Computed values

- cubic Ba2GaNbO6 [Fm-3m]: DFT (PBEsol) bulk elastic modulus 167 GPa
- tetragonal Ag4IrCu [I422], fixed Mg4IrCu cell: DFT (LDA) calculated E_gap 0.00 eV